DFT results

Compound, Symmetry, Functional, MLIP zero-point energy E_ZPE [meV/atom]
CdBeAuInTe4, I-4, "a learned potential, harmonic, on a structure that the potential relaxed and DFT didn't", 27.3